Relaxed structures from a DFT study of Zn on Hf's site near the interface of amorphous HfO2 on amorphous InGa3Zn2O8

They can include metastable forms and reference structures, such as a clean host or a free molecule. Learned potentials proposed many of the starting structures, and made any amorphous part.

A periodic cell (Ga60Hf79In20O320Zn41, charge +2), relaxed in HSE06:
520
Lattice="11 11 0 -11 11 0 0 0 25.96" pbc="T T T"
O -4.761 8.322 0.017
O -2.837 12.136 0.001
Ga 0.867 15.779 0.132
Ga 0.866 4.825 0.19
O 0.645 1.299 0.378
O 0.582 12.264 0.425
Ga -9.236 9.252 0.524
Ga 1.822 9.338 0.577
O 0.61 18.834 0.627
O 4.501 5.728 0.734
O -6.79 10.948 0.659
O 4.376 10.962 0.666
O 4.463 16.698 0.701
O 0.6 7.983 0.773
O -0.725 5.808 0.939
O -7.573 8.409 0.884
O 3.48 8.452 0.919
O -0.809 16.756 0.859
Zn -6.29 12.844 1.019
Zn 4.749 12.878 1.009
In -1.263 2.427 1.106
In -1.298 13.377 1.116
O 7.679 9.946 1.277
O -3.341 9.864 1.365
O 1.776 16.426 1.645
O -3.797 16.83 1.627
O 1.829 5.467 1.68
O -3.834 5.841 1.717
Zn 7.265 11.837 1.689
Zn -3.95 7.92 1.813
Zn 7.092 7.926 1.779
In 9.733 9.806 1.835
Zn -3.757 11.767 1.77
In -1.251 9.78 1.86
O -10.062 10.256 1.884
O 1.001 10.304 1.966
Zn -5.301 15.552 2.048
Ga -6.553 9.722 2.079
Ga 4.517 9.764 2.114
Ga -9.628 12.243 2.127
O -4.82 13.578 2.15
O 6.205 13.608 2.135
Zn 5.682 15.566 2.087
Ga 1.367 12.243 2.163
O -7.884 12.987 2.202
O 3.121 12.981 2.181
Ga 0.443 17.708 2.181
Ga 0.502 6.741 2.26
O -1.938 7.739 2.348
O -1.933 18.779 2.313
O 0.564 2.988 2.385
O 0.545 13.968 2.404
In 3.404 17.729 2.423
O -2.129 3.707 2.539
Ga -2.109 5.59 2.542
In 3.457 6.747 2.461
O -1.702 11.809 2.498
O 9.308 11.845 2.467
Ga -2.138 16.524 2.51
O -2.151 14.652 2.559
Zn 2.628 3.813 2.705
Zn 2.591 14.8 2.695
O -5.833 8.037 2.853
O 5.234 8.059 2.856
O -5.282 11.003 3.005
O 5.77 11.042 3
O 1.707 7.821 3.144
O 1.632 18.8 3.076
O 4.236 4.903 3.367
O -7.74 10.124 3.426
O 4.187 15.9 3.355
O -0.408 5.753 3.545
O 3.328 10.148 3.467
O -0.453 16.731 3.486
Zn -3.508 13.82 3.641
Zn 7.533 13.852 3.623
Ga -9.567 9.597 3.699
Ga 1.5 9.623 3.74
Zn -7.006 11.95 3.716
Zn 4.03 11.988 3.719
Ga 0.173 4.04 3.88
Ga 0.139 15.028 3.885
O -0.74 9.624 4.008
O -9.865 11.705 4.031
O -0.743 20.63 3.987
O 1.148 11.722 4.088
O -2.866 17.034 4.245
O -2.823 6.042 4.295
In -1.974 7.944 4.5
Ga -4.29 10.619 4.491
Ga 6.742 10.644 4.482
In -0.942 11.77 4.521
In 10.057 11.784 4.494
In -1.964 18.923 4.468
O 1.906 4.25 4.559
O 1.867 15.257 4.557
Ga -5.605 7.849 4.699
Ga 5.441 7.875 4.711
O -3.942 8.852 4.665
O 7.094 8.878 4.675
O 3.472 6.898 4.883
O -3.011 11.946 4.947
O 8.001 11.98 4.934
O 3.43 17.898 4.863
O -0.748 2.943 5.028
O -0.765 13.94 5.053
O -4.427 14.556 5.111
O 6.579 14.572 5.083
Ga 3.425 16.053 5.149
Ga 3.461 5.053 5.155
O -7.338 12.905 5.293
O 3.659 12.963 5.273
Ga -3.802 5.193 5.548
Ga -3.802 16.185 5.543
O 1.601 9.286 5.588
O 1.572 20.273 5.554
O -5.131 6.427 5.719
O 5.896 6.444 5.723
O -5.141 11.216 6.004
O 5.85 11.245 5.971
In -9.133 12.205 6
In 1.876 12.264 6.021
Ga 2.759 8.021 6.133
Ga 2.738 19.026 6.12
Zn -5.968 13.884 6.183
Zn 5.041 13.915 6.161
O -6.452 8.685 6.326
O 4.565 8.705 6.334
O -1.29 18.877 6.427
O -0.213 0.315 6.53
O -1.288 7.903 6.455
O -0.221 11.327 6.564
Zn -0.001 9.325 6.679
Zn -0.019 20.308 6.663
Ga -0.557 3.394 6.792
O 4.062 4.529 6.833
Ga -3.567 12.102 6.774
Ga 7.418 12.129 6.757
Ga -0.569 14.395 6.817
O 4.041 15.539 6.827
Ga -6.284 10.362 7.124
Ga 4.713 10.396 7.107
O 1.032 2.606 7.304
O -0.455 5.136 7.292
O -3.055 5.199 7.258
O 1.028 13.631 7.345
O -0.478 16.141 7.303
O -3.069 16.192 7.262
Zn -5.345 7.247 7.41
Zn 5.65 7.246 7.414
O -8.004 10.971 7.369
O 3.004 11.032 7.385
O -1.93 2.334 7.552
Ga -1.862 6.602 7.61
O -4.692 13.321 7.587
O -1.931 13.326 7.586
O 6.296 13.348 7.57
Ga -1.9 17.616 7.614
O 2.038 7.434 7.713
O 2.029 18.444 7.707
O -2.71 10.77 7.811
O 8.283 10.777 7.755
O 7.388 7.669 8.23
Ga -1.095 11.648 8.216
Ga 9.896 11.65 8.167
Zn 0.933 5.893 8.273
O -3.608 7.65 8.251
Zn 0.907 16.914 8.267
O -5.25 10.369 8.628
O 5.752 10.445 8.604
O 0.382 20.826 8.644
In -3.312 3.629 8.659
O 0.398 9.844 8.661
In -3.315 14.622 8.684
Ga 4.218 4.699 8.769
Ga 7.412 9.449 8.822
Ga 4.224 15.701 8.757
O -6.46 6.674 8.891
O 4.54 6.678 8.889
Ga -3.546 9.42 8.867
Ga -8.82 10.338 8.895
Ga 2.184 10.386 8.907
Zn 1.787 2.666 8.993
Zn 1.774 13.692 9.043
O -0.788 6.909 9.196
Zn -5.519 12.561 9.196
Zn 5.442 12.592 9.197
O -7.226 13.91 9.153
O 3.763 13.93 9.18
O -0.824 17.918 9.204
Ga 2.843 7.42 9.449
Ga 2.837 18.409 9.441
O 2.371 5.502 9.61
O -7.56 9.187 9.588
O 3.44 9.209 9.558
O -4.979 15.666 9.564
O 6.028 15.673 9.558
O 2.348 16.505 9.601
Ga -0.261 8.7 9.992
O -9.035 11.791 9.953
O 1.945 11.813 10
O -1.1 12.022 10.046
O 9.901 12.022 9.993
Ga -0.307 19.711 9.987
O -2.014 9.331 10.132
O 8.924 9.371 10.089
O -3.822 13.093 10.129
O 7.171 13.099 10.079
In -4.651 6.681 10.181
In 6.318 6.674 10.193
O -2.106 4.193 10.421
O -4.528 8.878 10.508
O 6.383 8.875 10.458
O -2.138 15.198 10.455
O 1.33 7.885 10.621
Ga -6.12 9.911 10.632
O 1.305 18.866 10.591
O 1.151 3.17 10.736
Ga -1.424 5.901 10.675
Ga 4.828 9.938 10.657
Ga -1.458 16.906 10.686
O -6.173 11.73 10.77
O 4.793 11.757 10.787
O 1.123 14.196 10.79
Ga 8.319 11.995 10.985
Zn 0.475 0.487 11.083
Ga -2.673 12.001 11.055
O -2.832 6.882 11.184
Zn 0.469 11.495 11.159
In -7.683 13.04 11.182
O -2.856 17.916 11.172
In 3.282 13.048 11.251
Ga 1.86 4.822 11.397
Ga 1.836 15.872 11.386
Zn 7.281 14.523 11.533
Ga 7.91 8.893 11.618
Zn -3.757 14.535 11.575
O 3.56 4.063 11.7
O 0.008 5.366 11.681
Ga -2.987 8.845 11.69
O 3.511 15.068 11.734
O -0.041 16.373 11.722
O 0.071 20.64 11.844
O -5.882 6.704 11.869
O 5.074 6.713 11.862
O 0.119 9.674 11.929
In -0.695 3.206 12.015
In -0.716 14.223 12.085
O 7.67 10.764 12.173
O -3.192 10.731 12.271
O -6.448 9.395 12.354
O 4.423 9.421 12.362
Ga 1.139 8.109 12.519
O 8.41 13.149 12.48
O -2.629 13.176 12.546
Ga 4.769 16.075 12.502
Ga 1.129 19.097 12.478
Ga 4.729 5.108 12.557
O 0.039 1.36 12.768
O 2.111 17.385 12.793
O 2.135 6.411 12.857
O -8.135 12.025 12.924
O -0.025 12.356 12.855
O 2.787 12.064 13.01
O 6.266 15.138 12.952
O -4.736 15.213 13.003
Zn 5.626 8.131 13.148
Zn -5.245 8.112 13.15
O 1.32 3.788 13.3
O 7.517 8.368 13.294
O -0.398 7.432 13.405
O -3.354 8.297 13.376
Zn 10.449 10.532 13.438
O 1.225 14.752 13.393
Zn -0.596 10.52 13.511
O -0.389 18.449 13.462
Zn -7.468 10.317 13.575
Zn 3.43 10.309 13.641
O -1.259 4.258 13.803
Hf 0.293 5.568 13.868
O -1.344 15.315 13.865
Hf 0.287 16.554 13.905
O 2.149 19.704 14.009
Hf 1.589 2.002 14.083
O 2.07 8.704 14.123
Hf 7.446 11.844 14.062
Hf -3.503 11.86 14.149
Hf 1.503 12.979 14.209
O 4.337 5.299 14.414
O 4.382 16.299 14.357
Zn -2.076 18.703 14.352
Zn -2.056 7.464 14.518
Hf 3.274 18.004 14.597
Hf 3.185 6.979 14.719
O 8.995 10.749 14.688
O -5.197 13.103 14.733
O 5.74 13.057 14.684
O -1.969 10.77 14.831
O -6.011 8.013 14.943
O 4.929 7.996 14.961
O -10.348 10.968 15.009
Hf 5.816 15.058 15.018
Hf -5.187 15.097 15.059
O 0.654 11.094 15.184
O -4.789 10.684 15.307
O 6.172 10.657 15.266
O 8.476 13.189 15.321
O 1.822 16.74 15.309
O 1.695 5.701 15.382
O -2.486 13.199 15.439
O -7.569 10.635 15.499
O -7.953 13.46 15.499
O -3.612 5.107 15.59
O -0.875 5.98 15.632
O 3.374 10.588 15.568
O 2.977 13.415 15.577
O 0.378 2.351 15.7
O -3.583 16.112 15.684
Hf -1.8 4.124 15.806
O -0.662 16.852 15.757
O 0.255 13.586 15.901
Hf -1.807 15.158 15.863
O -2.99 18.996 15.998
O -3.022 7.909 16.145
Hf -9.317 9.6 16.062
Hf 9.985 11.947 16.077
Hf 4.665 12.018 16.11
Hf -6.326 12.08 16.128
Hf 1.601 9.53 16.18
Hf -1.006 11.96 16.228
Hf -4.783 8.893 16.42
Hf 6.192 8.887 16.401
O 2.777 18.736 16.53
O 0.121 19.22 16.535
O 2.723 7.718 16.613
O 0.039 8.154 16.685
O -5.513 14.946 17.04
O 5.477 14.913 16.996
Hf 1.002 17.471 16.963
Hf 1.869 3.046 17.136
O -0.01 4.157 17.108
Hf 0.719 6.24 17.091
Hf 1.939 13.992 17.274
O 10.2 10.435 17.376
O -5.49 7.202 17.536
O 5.542 7.186 17.53
O -0.807 10.401 17.522
O 0.01 15.231 17.514
O 5.988 12.176 17.623
Hf -1.793 19.564 17.562
O -2.533 4.269 17.709
Hf -1.82 8.504 17.714
O -4.99 12.216 17.663
Hf -4.105 5.638 17.784
O 7.561 9.72 17.85
Hf -4.102 16.66 17.843
O -1.454 1.801 17.896
O -3.447 9.715 17.9
O -8.751 10.101 17.858
O 2.232 10.054 17.935
O -7.426 12.933 17.884
O 3.57 12.88 17.934
O -2.531 15.221 17.866
O 2.211 4.872 18.018
O -5.99 9.695 17.976
O 5.01 9.674 17.967
O 2.349 15.825 17.998
O -1.503 12.735 18.073
Hf -7.269 8.086 18.424
Hf 3.708 8.079 18.442
O -0.129 16.386 18.404
O 1.123 1.779 18.476
O 1.111 12.689 18.542
O -2.608 17.904 18.493
O -2.707 6.861 18.67
Hf 5.357 13.833 18.791
Hf -5.635 13.864 18.832
O 1.631 18.428 18.849
Hf -0.934 3.6 18.898
O -0.229 5.803 18.929
O 1.668 7.522 18.996
Hf -1.09 14.445 19.105
Hf -4.613 10.884 19.227
Hf 6.437 10.889 19.23
Hf 10.081 11.287 19.232
Hf -8.305 11.535 19.276
Hf 2.723 11.475 19.342
Hf -0.947 11.214 19.376
O 6.071 15.799 19.38
O -4.943 15.85 19.432
O -0.786 19.735 19.364
O -0.846 8.598 19.529
O 3.83 6.453 19.687
O 3.823 17.493 19.704
O 6.963 13.086 19.804
Hf 1.762 5.614 19.922
O -4.009 13.201 19.888
Hf 1.795 16.567 19.89
O -6.338 11.922 20.001
O 4.686 11.881 20.009
O -7.773 9.363 20.076
O 3.281 9.4 20.118
O -10.159 10.809 20.137
O -2.719 10.787 20.191
O 8.364 10.759 20.153
Zn -1.511 17.863 20.167
O 0.723 3.872 20.301
O -2.124 4.494 20.261
O 0.83 10.785 20.258
O 0.674 14.83 20.267
O -1.099 1.999 20.425
O -6.778 14.409 20.435
O 4.258 14.4 20.419
Hf -1.536 6.465 20.451
Hf 1.009 8.755 20.528
O -2.076 15.708 20.529
Hf 0.986 19.768 20.46
O -1.158 12.977 20.61
O 6.197 9.626 20.925
O -4.905 9.677 20.936
O 0.398 17.728 21.038
O -8.625 12.617 21.108
O 2.422 12.606 21.133
Hf 4.764 16.289 21.15
Hf 4.716 5.268 21.152
O 0.404 6.815 21.271
O -2.949 7.64 21.323
Hf 7.651 14.217 21.307
Hf 0.554 2.249 21.526
Hf -3.39 14.136 21.548
O -2.716 18.519 21.497
Hf 0.617 13.227 21.571
O 2.641 5.564 21.744
O 2.635 16.469 21.693
Hf 8.191 9.513 21.795
Hf -2.965 9.566 21.843
Hf -6.662 8.979 21.867
Hf 4.389 9.049 21.872
O -0.792 9.482 21.919
O -1.707 15.595 21.895
O -0.614 20.464 21.868
O -4.35 4.863 21.952
O -5.718 7.124 22.029
O 5.268 7.136 22.006
Hf -6.814 12.959 22.009
Hf 4.268 12.985 21.998
O -4.363 15.848 22.024
O 2.264 19.335 22.11
O 2.307 8.418 22.166
O -1.86 5.671 22.458
O -6.808 10.91 22.52
O 4.273 10.937 22.526
O 6.267 13.118 22.514
O -4.801 13.096 22.589
O -6.782 14.924 22.903
O 4.264 14.938 22.879
Hf -3.924 17.689 22.878
O -2.274 2.775 22.957
Hf -3.77 6.618 22.952
Hf 1.604 17.651 22.997
O 0.458 3.437 23.122
Hf 1.643 6.75 23.084
O 0.444 0.892 23.221
O 0.456 11.835 23.235
O -2.374 13.527 23.213
O 0.529 14.338 23.184
O -3.852 8.634 23.506
O 7.172 8.664 23.471
O 8.748 10.618 23.473
O -2.386 10.66 23.537
Hf -0.411 10.109 23.735
Hf -0.256 21.068 23.721
Hf -1.335 4.36 23.88
Hf -1.358 15.186 23.942
O 0.264 19.064 23.856
O 0.312 8.195 23.953
O -6.772 8.868 24.002
O 4.311 8.895 24.029
O -7.86 12.652 24.025
O 3.214 12.674 24.021
O -2.353 17.168 24.281
O 3.073 17.291 24.339
O 3.135 6.352 24.397
Hf 7.11 13.196 24.425
O 0.299 16.658 24.435
O 0.326 5.767 24.504
O -5.214 5.908 24.464
O 5.808 5.926 24.483
Hf -7.125 10.795 24.557
Hf 3.984 10.835 24.575
Hf -3.951 13.088 24.553
Hf 1.248 2.159 24.66
O -2.51 6.542 24.719
O -4.979 11.217 24.729
O 6.123 11.279 24.664
Hf 1.311 13.036 24.705
Hf 4.122 4.46 24.781
Hf 4.123 15.423 24.766
O -9.155 10.181 24.909
O 1.999 10.339 25.029
O -2.972 3.922 25.051
Hf 7.525 9.915 25.121
Hf -3.539 9.866 25.195
O -2.931 14.776 25.238
Hf -6.398 7.392 25.331
Hf -0.841 18.245 25.294
Hf -0.8 7.327 25.403
Hf 4.644 7.433 25.394
O 5.416 13.97 25.402
O -0.326 3.47 25.535
O 2.318 3.801 25.453
O -5.635 13.981 25.45
O -0.329 14.383 25.522
O 2.323 14.733 25.469
O -1.396 20.267 25.485
O -1.421 9.354 25.55
Zn -3.751 16.413 25.729
Zn -3.79 5.476 25.814
O 6.385 8.278 25.915
O 8.236 12.27 25.873
